Calculated properties

We ran RPBE + transition-state theory with r2SCAN vibrations on SiY (space group Cmcm, no. 63) (Y-rich by 0.2 at.%) (remark: the same calculation in r2SCAN missed its lab check on diffusion in compounds; a lower path may exist) and found that its Arrhenius activation energy of the b-axis net-transport diffusion coefficient (not the tracer one) of Y at 300 °C is 3.79 eV, its log₁₀(D<sub>b</sub> / cm² s⁻¹) for net Y transport at 100 °C (non-tracer) is -53.3, its log₁₀(D<sub>b</sub> / cm² s⁻¹) for net Y transport at 300 °C (non-tracer) is -35.3 and its log₁₀(D<sub>b</sub> / cm² s⁻¹) for net Y transport at 400 °C (non-tracer) is -30.4.